Computed values

Ti4CrMoFe2 [P4/mmm] by PET-OMat-S (machine-learned potential) -> elastic constant C44 59.77 GPa, Poisson's ratio (Hill average) 0.312, longitudinal speed of sound in a polycrystal 6.027 km/s, transverse speed of sound in a polycrystal 3.148 km/s, elastic Debye temperature 433.9 K
CrAu2Ni [I-4m2] by DFT (PBEsol) -> volume 14 Å³ per atom
C28H26Sn2 [P-1] by rVV10 -> lowest optical phonon at the zone centre (negative if imaginary) 27.17 cm⁻¹
PtNi [Pmmn], -1% uniaxial strain along [001] by CHGNet 0.3.0 (machine-learned potential) -> energy relative to the unstrained cell 0.481 meV/atom, uniaxial stress, positive in tension -1.208 GPa
Pb3CdTe4 [R-3m] by DFT (PBEsol) -> volume 32 Å³ per atom
Ti2FeIr2CuGa2 [I222] by optPBE-vdW (remark: doubtful: it includes the strain energy of another functional's geometry) -> energy relative to the P-4m2 order with 100% unlike pairs 12.43 meV/atom
Co6SiSb [P4/mmm] by DFT (PBEsol) -> density 9.409 g/cm³, mean distance to the nearest neighbour 2.433 Å, lattice constant a 3.556 Å, lattice constant c 7.028 Å, mean distance from the Co site to its 12 nearest neighbours 2.506 Å
CdAl2O4 [Imma] by HSE06 hybrid DFT -> theoretical smallest direct gap 3.884 eV, hole mass (harmonic mean over directions) 1.080 m_e
Ru7Si2O12 [C2/c], with the lattice vectors of Fe7Si2O12 by HSE06 hybrid DFT -> theoretical band gap 0.0 eV
KP6 [Pm-3m] by DFT-LDA -> volume 28 Å³ per atom
AsTe2 [C2/m] by rev-vdW-DF2 -> volume 31 Å³ per atom
Nb2Mn4GeSi [P4/mmm] by HSE06 hybrid DFT -> volume 13 Å³ per atom
Ni2AgCu2Al5 [C2/m], -1.2% biaxial strain parallel to (010) by DFT (PBEsol) -> volume 14 Å³ per atom
MgCdS2 [P-4m2] by HSE06 hybrid DFT -> bulk modulus 59 GPa
Ag2SrO2 [P-3m1] by mBEEF -> density of states within about 0.2 eV of the Fermi level 0.425 states/eV per atom
Pd3Au3In2 [Pmmm] by r2SCAN meta-GGA -> reflectance at 589 nm 59.97 %, refractive index at 589 nm 2.451, extinction coefficient at 589 nm 3.547, extinction coefficient at 193 nm 1.754